Simulation summary

According to LAK on r2SCAN geometries, a Ga atom (neighbours O at 1.84, 1.87 and 1.96 Å; nearest metal Ga at 3.03 Å; 1.75 Å from the defect) with the most spin in its sphere at an O vacancy (charge +1; the missing O was bonded to 2 Ga and 1 Zn; nearest metals Ga at 1.8 Å, Zn at 2.1 Å, Ga at 2.7 Å, Zn at 3.1 Å and Zn at 3.6 Å) in a-InGaZnO4 (low density, 5.24 g/cc) (remark: a learned potential made the glass; this form is never the stable one in HSE06) has a site-projected s spin magnetisation (PAW sphere) of 0.140 electrons, an on-site p spin magnetisation within the PAW radius of 0.115 electrons and a d-projected spin population within the atomic PAW sphere of 0.000 electrons.